DFT results

We ran r2SCAN on Zr3Ni3Sb4 [I-43d] (at 7.5 GPa) (remark: without LO-TO splitting) and found that its ω_max(Γ) is 297 1/cm.
We ran revPBE on ordered W0.5Mo0.5O3 [Pm, #6] ((001) in-plane biaxial strain of +3%, no out-of-plane cell relaxation) (remark: doubtful) and found that its me* is 1.25 m0.